Computed values

Compound & Symmetry & Method & Result \\
\hline
MgMn$_{2}$F$_{6}$ (magnesium manganese fluoride) & No. 136 & r2SCAN+U shifted to the HSE06 gap & refractive index at 589 nm (across c) 1.46; refractive index at 589 nm (along c) 1.48 \\
Ti-V-Ir compound TiVIr$_{2}$ & No. 63 & r²SCAN & mean Bader basin volume (Ti) 8.4 Å³; mean Bader basin volume (V) 9.6 Å³; mean Bader basin volume (Ir) 19.6 Å³ \\
Cs$_{3}$Rb$_{2}$PuO$_{6}$ (cesium rubidium plutonium oxide) & No. 12 & r2SCAN+U & nearest neighbours (Pu–O) 2.02 Å; nearest neighbours (Rb–O) 2.89 Å; nearest neighbours (Cs–O) 2.91 Å \\
SC16 GaAs & - & r²SCAN & states at the Fermi level 0.002 per eV per atom \\